Calculations on the (010) surface plane of Zr₃Hf₂ScN₆ [C2/m, monoclinic] (4.8 Å film) with r2SCAN+SOC (remark: doubtful: it includes the strain energy of another functional's geometry) yield a surface energy σ of 3.23 J/m2.